First-principles data

a-HfO2 slab with 6.7 surface OH per nm², reaction O-H* + HfCl4 → O-HfCl3* + HCl at a full inhibitor layer of CF3C2H4SH (bound by CF3C2H4SH + OH* → C3H4SF3* + H2O; 3.3 per nm²), less one molecule per cell,, supercell area 1.19 nm², p_gas = 10 Pa by transition-state theory on HSE06-D3(BJ)//r2SCAN+rVV10 (remark: not checked against measurements; one patch of a glass that a learned potential made; with estimated vibrations) -> log10 of the site-normalized net reaction rate in s⁻¹ at 150 °C, with competing channels neglected 2.4, log10 of the site-normalized net reaction rate in s⁻¹ at 250 °C, with competing channels neglected 4.0, log10 of the site-normalized net reaction rate in s⁻¹ at 350 °C, with competing channels neglected 4.1